First-principles data

DD-PBE0 on HSE06 geometries run on Si, Ga on a lattice site paired with a Mn interstitial defect, charge 0, spin 2, about Cs symmetry, nucleus: Si with 3 Si at 2.35 to 2.39 Å, 1 Ga at 2.47 Å and 1 Mn at 2.70 Å, 2.7 Å from the atom with the most spin, mean of 2 alike (remark: the isotropic part lacks core polarization) finished: isotropic ²⁹Si hyperfine parameter A_iso = -5.92 MHz, axial spin-dipolar term b of the ²⁹Si A-tensor (A∥ = a_iso + 2b) = -2.17 MHz
DD-PBE0 on HSE06 geometries run on 4H-SiC (No. 186), F atom occupying a C lattice site paired with a Ti atom occupying a Si lattice site, 4H polytype, charge 0, spin 1/2, on the hexagonal site of Si and the quasi-cubic site of C, about Cs symmetry, nucleus: Si with 4 C at 1.87 to 1.90 Å, 3.25 Å from the atom with the most spin, mean of 2 alike (remark: the isotropic part lacks core polarization) finished: isotropic ²⁹Si hyperfine parameter A_iso = -9.33 MHz, axial spin-dipolar term b of the ²⁹Si A-tensor (A∥ = a_iso + 2b) = -0.60 MHz
PBEsol on HSE06 geometries run on α-quartz SiO2 (P3221), C on Si's site next to S on O's site, charge -1, spin 1/2, about C1 symmetry, nucleus: Si with 4 O at 1.61 to 1.63 Å, 2.62 Å from the atom with the most spin (remark: a lower, rearranged state exists; the isotropic part lacks core polarization) finished: isotropic ²⁹Si hyperfine parameter A_iso = -6.83 MHz, axial spin-dipolar term b of the ²⁹Si A-tensor (A∥ = a_iso + 2b) = -1.79 MHz
r²SCAN on HSE06 geometries run on sinoite (Si₂N₂O), Mn atom occupying a Si lattice site, charge -2, spin 5/2, about C1 symmetry, nucleus: Si with 1 O at 1.64 Å and 3 N at 1.64 to 1.75 Å, 3.21 Å from the atom with the most spin (remark: the isotropic part lacks core polarization) finished: isotropic ²⁹Si hyperfine parameter A_iso = -4.05 MHz, axial spin-dipolar term b of the ²⁹Si A-tensor (A∥ = a_iso + 2b) = -0.43 MHz